Computed values

crystal  symmetry  case  method  remark  result
Ir₃Ru₇  P6̄m2  substitutional copper on the ruthenium site (Cu_Ru) (site 1 of 4), 14.3% Cu substitution  HSE12s  -  density of states within about 0.4 eV of the Fermi level 0.716 states/eV per atom
ZrNiSi  Imm2  -  PET-OMat-S (machine-learned potential)  without LO-TO splitting  top optical phonon 396 cm-1